Simulation summary

rhombohedral Pb7Se4Te3 in R3m, #160 was studied in r2SCAN meta-GGA, where its theoretical smallest direct gap equals 0.779 eV.
Within DFT (PBEsol), trigonal I6MgRbSb in P312, #149 is found to have a theoretical smallest direct gap of 2.541 eV.